First-principles data

## gas-phase protolysis Co(tmeda)Cl2 + (CH3)2NNH2 → Co(CH3N(CH3)NH)(tmeda)Cl + HCl, tmeda: tetramethylethylenediamine
collision-limit rate theory on ωB97M-V//ωB97X-D3(BJ) results
remark: this method missed its lab check on rates; no saddle was found, and the real rate may be far lower
upper bound on log₁₀(k∞/k_coll) at 100 °C: -17.8
upper bound on log₁₀(k∞/k_coll) at 200 °C: -14.4
upper bound on log₁₀(k∞/k_coll) at 300 °C: -12.3
upper bound on log₁₀(k∞/k_coll) at 400 °C: -10.7